DFT results

crystal, symmetry, case, functional, remark, result
oxidation of the Ga–As bond in the GaAs cluster model Ga(OH)2(H2O)-AsH2 by H2O2 in aqueous solution, -, multistep oxidation in 1 M etchant with 4 extra explicit solvent waters, PBE0-D3(BJ)/SMD//B3LYP-D4, this method missed its lab check; includes the metal's uptake of water; the metal may hold too few waters, Gibbs energy of the product complex relative to the separated reactants (25 °C) -314.6 kJ/mol
sublimation 1/2 Ga2(C4H7O2)2(Et)4(s) → GaC8H17O2(g) (C4H7O2 has SMILES CC(=O)C(C)[O-]), -, "hypothetical molecular crystal built by substitution in the Al analogue's structure, P-1, 2 f.u. in the primitive cell, crystallographic disorder replaced by an ordered arrangement", PBE0-D4//rev-vdW-DF2, the same calculation in rev-vdW-DF2 missed its lab check on differences between like compounds, static sublimation energy (no vibrations) 116.8 kJ/mol; sublimation enthalpy at 298 K (estimated as the static energy minus 2RT) 111.8 kJ/mol
bare Ru(0001), -, "trichloro(cyclopentadienyl)hafnium adsorbed on a full inhibitor layer of bis(dimethylamino)dimethylsilane (bound by SiMe2(NMe2)2 → SiC6H17N2* + ½ H2; 1.9 per nm²), less one molecule per cell,, 1.57 nm² cell", r2SCAN+rVV10, -, shortest distance from the molecule's Cl to the surface's Ru 2.43 Å; shortest distance from the molecule's Hf to the surface's Ru 2.62 Å; height of the precursor's Hf above the undisturbed layer's top heavy atom -2.4 Å; net Bader charge of the adsorbed molecule -0.48 e
monoclinic TaTe2, C2/m, r2SCAN-optimized geometry with lattice parameters b < c < a, DFT-r2SCAN, "without dispersion, so weakly bound layers or chains may lie too far apart", mean Fermi velocity 3.96 ×10⁵ m/s
system of two uncharged Xe atoms in free space, -, "spin treatment: unrestricted, state: lowest found", scalar-relativistic PBE0, unlike r2SCAN's, net number of unpaired spins (0.6 Å apart) 4
amorphous InGaZnO_x (In/Ga/Zn molar ratio 1/1/2), -, "In atom (bonded to 5 O; 3.10 Å from the defect) at interstitial H (charge -1; as a hydroxyl; nearest metals Ga at 2.3 Å, Zn at 2.4 Å, Zn at 2.5 Å, Zn at 2.5 Å and In at 3.1 Å)", HSE06 on r2SCAN geometries, "such values missed their lab check, which had only other elements; a learned potential made the glass; it may ionize in a larger cell; metals trap two of the electrons, and in HSE06 such forms are almost never as stable as charge +1", quadrupole coupling C_Q of ¹¹⁵In -293 MHz
the transition state of the gas-phase ligand exchange Rh(CH2CHCH2)(CO)2 + Al(CH3)3 → Rh(CH3)(CO)2 + Al(CH2CHCH2)(CH3)2, -, "singlet path, step 1 of 2", ωB97X-D3(BJ), -, magnitude of the imaginary frequency 137 cm-1; Rh-Al distance (additional bond between the two reactants) 2.67 Å; Rh-Al Mayer bond order (additional bond between the two reactants) 0.20; total Hirshfeld charge on the first reactant's atoms 0.21 e
amorphous SiO2 with 4.1 OH per nm², -, "reaction [CHO2]* + Mo(CO)6 → [CHO2]Mo(CO)5* + CO at a full inhibitor layer of HCOOH (bound by HCOOH + OH* → CHO2* + H2O; 4.1 per nm²), less one molecule per cell,, 1.45 nm² cell", optB88-vdW//r2SCAN+rVV10, not checked against measurements; one patch of a glass that a learned potential made; the slab has a lower form, reaction energy (from the separated reactants to the adsorbed products) -0.13 eV; reaction energy (from the separated reactants to the separated products) 0.08 eV
"aqueous conversion of [Co(C2H3N4)(H2O)5]⁺ (octahedral, quartet, ligand bound by 1 ring N) to [Co(C2H4N4)(OH)(H2O)4]⁺ (octahedral, quartet, ligand bound by 1 ring N, protonated at ring N)", -, "balanced by liquid water; ligand, in any protonation state: 3-amino-1,2,4-triazole", ωB97M-V/SMD//B3LYP-D4 with 12 explicit outer waters and a learned potential's vibrations, not checked against measurements; unsure by about 10 kJ/mol, standard Gibbs energy change at 25 °C 9.0 kJ/mol
gas-phase ion-pair formation e⁻ + isoprene → CH3CCH2⁺ + C2H3⁻ + e⁻, -, "parent molecule: 2-methyl-1,3-butadiene", B2GP-PLYP-D3(BJ)//ωB97X-D3(BJ), not checked against measurements, thermochemical threshold energy at 0 K 11.64 eV
clean (0001) facet of Co, -, "reaction Mo(NMe2)4 → Mo(NMe2)3* + NMe2* (Mo(NMe2)4 = tetrakis(dimethylamido)molybdenum), 0.84 nm² periodic slab, gas held at 10 Pa", transition-state theory on rev-vdW-DF2//r2SCAN+rVV10, this method missed its lab check on sticking probabilities; crowded by its periodic images, log10 of the rate constant of the reaction from the adsorbed state in s⁻¹ (250 °C) 9.6
amorphous Al2O3 with 7.2 OH per nm², -, "reaction O-H* + MoO2Cl2 → O-MoO2Cl* + HCl at a full inhibitor layer of aniline (bound by aniline + OH* → C6H6N* + H2O; 4.5 per nm²), less one molecule per cell,, 1.11 nm² cell", HSE06-D3(BJ)//r2SCAN+rVV10, "not checked against measurements; from a constrained structure, not a true saddle; one patch of a glass that a learned potential made; the slab has a lower form", transition-state energy (relative to the separated reactants) 0.22 eV; activation barrier (from the adsorbed state) 0.78 eV
"process e⁻ + AsH2(NH2) → AsH2⁻ + NH2 (DEA, gas phase)", -, -, ωB97M-V//ωB97X-D3(BJ), not checked against measurements, thermochemical threshold energy at 0 K 1.50 eV
H/Al(100) with 6.3 H atoms nm⁻² adsorbed on the originally clean surface, -, "removal of one surface atom as Al(g), periodic surface cell, 1.27 nm² in area", RPBE//r2SCAN+rVV10, not checked against measurements; an upper bound, "removal energy (at the easiest site found, with any ligands taken from the surface) 3.67 eV"
CdCl2-type NiI2, -, -, r2SCAN+rVV10//rev-vdW-DF2, not checked against measurements; open d shells are described poorly without a U, harmonic enthalpy of formation at 298 K (from solid Ni and I2 gas at 1 bar) -0.610 eV/atom
zinc blende Si0.5Ge0.5, -, "Ge self-interstitial, an ordered alloy, charge +1, spin 1/2, about Cs symmetry, nucleus: Si with 2 Si at 2.44 Å and 4 Ge at 2.47 to 2.62 Å, part of the defect and with the most spin", DFT-HSE06, this charge is never the stable one, net spin on the atom (in its Voronoi cell) 0.310 electrons; net s spin on the atom (in its PAW sphere) 0.014 electrons; net p spin on the atom (in its PAW sphere) 0.110 electrons; net d spin on the atom (in its PAW sphere) 0.006 electrons
a-In-Zn-O (cation ratio In:Zn = 1:2), -, "Zn atom (neighbours O at 1.91, 1.92 and 1.95 Å; nearest metal In at 2.84 Å; 1.73 Å from the defect) at an O vacancy (charge +1; the missing O was bonded to 2 In and 1 Zn; nearest metals Zn at 1.7 Å, In at 1.8 Å, In at 2.3 Å, In at 3.3 Å and Zn at 3.6 Å)", LAK on r2SCAN geometries, not checked against measurements; a learned potential made the glass; the isotropic part lacks core polarization; this form is never the stable one in HSE06, isotropic ⁶⁷Zn hyperfine coupling 126 MHz; principal ⁶⁷Zn hyperfine value (smallest in size) 114 MHz; principal ⁶⁷Zn hyperfine value (middle in size) 117 MHz; principal ⁶⁷Zn hyperfine value (largest in size) 147 MHz
an adlayer of atomic O on Al-terminated Al3Ta(110), -, 1.4 nm² cell, r2SCAN+rVV10//rev-vdW-DF2, not checked against measurements; the surface itself rearranges; lies above a mixture of thinner and denser layers in rev-vdW-DF2, "mean formation energy per adsorbate (12.9 per nm², against O2(g)) -4.22 eV"
3C-SiC, F-43m, "substitutional Zn impurity at the C site, charge state +4, off-site Zn (interstitial–vacancy-like), free-carrier scattering neglected, defect concentration 1×10²⁰ cm⁻³, 300 K, RTA", PBEsol (partly with r2SCAN force constants) + T-matrix and Boltzmann transport, "the same calculation in r2SCAN missed its lab check on dopants that give free carriers; the defect's scattering is probably a little low; may not be converged in the phonon mesh; from a small supercell, whose images affect the defect strongly", phonon frequency (below which 50% of the heat is carried) 1.8 THz; phonon mean free path (below which 50% of the heat is carried) 2900 nm
amorphous InGaZnO_x (In/Ga/Zn molar ratio 4/1/1), -, "In atom (bonded to 5 O; 2.63 Å from the defect) at interstitial H (charge +1; as a hydroxyl; nearest metals Zn at 2.5 Å, In at 2.6 Å, Ga at 2.6 Å, In at 2.7 Å and In at 3.0 Å)", LAK on r2SCAN geometries, "such values missed their lab check, which had only other elements; a learned potential made the glass", quadrupole coupling C_Q of ¹¹⁵In 193 MHz
"OH-covered monoclinic HfO2(-111) (2.3 terminal OH nm⁻², 2.3 bridging OH nm⁻²)", -, "band of the O-H stretch of OH bonded to Hf (2 modes per cell) at the reacting site before the step Mo(CO)6 → Mo(CO)5* + CO, computational cell 1.3 nm² in area", rev-vdW-DF2, such values missed their lab check in r2SCAN+rVV10, harmonic wavenumber (intensity-weighted mean) 3684 cm-1
bare anatase TiO2(101), -, "ordered monolayer of the thiol C2H6S (R-SH → RS* + H*, R = ethyl, H* on a surface anion), 2.58 molecules per nm², 1 per cell", rev-vdW-DF2, "not checked against measurements; protons moved, so the layer isn't quite the equation's product", "reaction energy per molecule (from the uncoated surface and the gas, negative if favourable) -0.93 eV; reaction energy per area (from the uncoated surface and the gas, negative if favourable) -2.4 eV/nm²"
aqueous oxidation of the Ge-Ge bond of GeH3-GeH3 (a cluster model of germanium) by H2O2, -, "microsolvated by 3 additional waters, 1 mol/L etchant, concerted oxidation", LC-ωPBE-D3(BJ)/SMD//B3LYP-D4, "this method missed its lab check; B3LYP-D4 and ωB97M-V disagree, so the saddle may be misplaced; ωB97M-V's barriers for Ge and SiGe are far above those from measured etch rates", "Gibbs energy barrier at 25 °C (largest rise from the reactants or any minimum reached first) 213.0 kJ/mol; log10 of the Eyring rate per bond in s⁻¹ (25 °C, 1 mol/L of etchant) -24.5"
otherwise H-covered Si(001)-2×1 with rebonded SB steps, -, "reaction SiH3CH3(g) → SiH2CH3* + H* (dissociative adsorption) at the two atoms of the upper terrace's last dimer (bare Si and bare Si), 4.73 nm² cell", HSE06-D3(BJ)//r2SCAN+rVV10 with a CCSD(T) cluster correction, r2SCAN+rVV10 missed its lab check on barriers, activation barrier (from the adsorbed state) 0.25 eV; transition-state energy (relative to the separated reactants) 0.05 eV; reverse barrier 2.27 eV; overall barrier (largest rise from any state to a later one) 0.25 eV
intralayer Cr interstitial in free-standing monolayer 2H-MoSe2, -, -, r2SCAN+rVV10, -, most stable charge with Fermi level in mid gap 0.00 e
amorphous InGaZnO_x (In/Ga/Zn molar ratio 5/1/3), -, "Ga atom (bonded to 5 O; 4.00 Å from the defect) at interstitial H (charge -1; as H on metal; nearest metals In at 1.8 Å, Zn at 1.9 Å, In at 2.7 Å, Zn at 2.8 Å and Zn at 3.6 Å)", LAK on r2SCAN geometries, such values missed their lab check; a learned potential made the glass; usually not the lowest form at this charge, quadrupole coupling C_Q of ⁷¹Ga -25.7 MHz
amorphous In-Ga-Zn oxide (In:Ga:Zn = 2:1:2), -, "O atom (bonded to 2 In and 2 Zn; 3.70 Å from the defect) at interstitial H (charge -1; as a hydroxyl; nearest metals Ga at 2.5 Å, Ga at 2.6 Å, Zn at 2.7 Å, Zn at 2.7 Å and Zn at 3.0 Å)", DFT-r2SCAN, "such values missed their lab check; a learned potential made the glass; it may ionize in a larger cell; metals trap two of the electrons, and in HSE06 such forms are almost never as stable as charge +1; includes a lasting rearrangement of the glass", quadrupole coupling C_Q of ¹⁷O -1.79 MHz; field-gradient asymmetry η 0.65
SiH2F2* → SiHF2* + H* on the Si-terminated NiSi2(111) surface, -, -, harmonic transition-state theory on RPBE//rev-vdW-DF2, -, "log10 of the forward rate constant in s⁻¹ (200 °C) 5.0; log10 of the forward rate constant in s⁻¹ (300 °C) 6.1; log10 of the forward rate constant in s⁻¹ (400 °C) 6.9; log10 of the backward rate constant in s⁻¹ (300 °C, per site at unit coverages) 2.5; log10 of the reaction probability per collision from the gas (300 °C) -10.0"
one added water molecule (whole or as two hydroxyls) in amorphous Ga-Zn oxide (Ga:Zn = 1:5), -, "at a site beside a void where it rests at charge 0 as two hydroxyls, with O bonded to Ga at 1.83 Å, Zn at 1.89 Å, and O bonded to Zn at 1.97 Å, Zn at 2.07 Å, Fermi level at the conduction band minimum, against water vapour", DFT-HSE06, "a learned potential made the glass; not checked against measurements, and a related check on crystals missed; without dispersion; one site in one model; includes a lasting rearrangement of the glass", formation energy (charge 0) -0.73 eV
Co(CH2CHCH2)* dissociation to Co(CH2CHCH)* and H* on the Co/Si-terminated CoSi(100) surface with 15.4 preadsorbed Si atoms per nm², -, slab area 1.17 × 10⁻¹⁴ cm² per cell, r2SCAN+rVV10//rev-vdW-DF2, "the same calculation in rev-vdW-DF2 missed its lab check on clean surfaces' barriers; the surface itself rearranges; the layer rearranges into a higher form than its reference, and a lower one may exist; the barrier may be too low, as DFT didn't follow the whole path; the slab's lower magnetic state isn't used", activation barrier from the adsorbed reactant 1.27 eV; reverse activation barrier from the separately adsorbed products 1.45 eV
dissociation of adsorbed MoO2(NH2)Br2 into adsorbed MoO2(NH)Br2 and H on Mo/N-terminated β-Mo2N(001), -, -, rev-vdW-DF2, -, N-H distance in the transition state (breaking bond) 1.39 Å; magnitude of the transition state's imaginary frequency (rigid slab) 1311 cm-1; net Bader charge on the adsorbate in the transition state -1.76 e; zero-point correction to the forward barrier -0.21 eV
clean TiN(100) surface, -, "C atom (bonded to H and 2 C; one of 3 alike) of intact adsorbed benzaldehyde, 0.86 nm⁻² coverage", PBEsol ΔSCF on r2SCAN+rVV10 geometries, not checked against measurements, "core-level C 1s binding-energy shift (relative to C bonded to H and 2 C in gaseous benzaldehyde, 1.39 and 1.39 Å from its heavy neighbours, after adding the adsorbate-free surface's work function) -3.24 eV"